low-density amorphous structure of InGaZnO₄ at 5.53 grams per cubic centimetre, Zn atom (bonded to 4 O; 3.70 Å from the defect) at an O vacancy (charge +2; the missing O was bonded to 2 In and 1 Zn; nearest metals Zn at 2.8 Å, In at 2.9 Å, Zn at 3.2 Å, In at 3.3 Å and Ga at 3.6 Å) / LAK on r²SCAN geometries (remark: such values missed their lab check; a learned potential made the glass) / nuclear quadrupole coupling constant C_Q of ⁶⁷Zn: 11.6 MHz